First-principles data

Au$_{7}$Hg (space group I4/mmm)
functional: r²SCAN
modulus of rigidity (G): 14 GPa
E-modulus: 40 GPa

zircon-type AmSiO$_{4}$
functional: r²SCAN
modulus of rigidity (G): 61 GPa
E-modulus: 162 GPa

C$_{2}$H$_{6}$ON$_{2}$ (space group P2$_{1}$/c)
functional: G0W0 with the Bethe-Salpeter equation (from r2SCAN)
computed optical band gap (G0W0-BSE): 6.53 eV
G0W0-BSE energy of the first direct exciton: 6.62 eV
computed E$_{b}$ of the optical-gap exciton: 1.74 eV

CaMgO$_{2}$ (calcium magnesium dioxide) (space group Pmmn)
functional: r²SCAN
crystal density: 3.46 g/cm3
energy above the lowest-energy combination of other phases: 95 meV atom⁻¹
atomization energy per atom: 5.37 eV atom⁻¹

Mn$_{4}$N$_{3}$(201) surface (space group Cmmm)
functional: r²SCAN
r2SCAN molecular adsorption energy of NH$_{3}$: -0.48 eV

CsLiO (space group P2$_{1}$/c)
functional: r2SCAN+rVV10
V/N: 19.0 Å^3/atom

Hf$_{2}$ZrO$_{6}$ (space group P2$_{1}$/c)
functional: HSE06
E$_{form}$: -3.62 eV atom⁻¹

AgAu$_{2}$Sc$_{6}$Ga$_{3}$O$_{15}$ (space group Cm)
functional: HSE06
computed E$_{g}$ (with SOC): 3.02 eV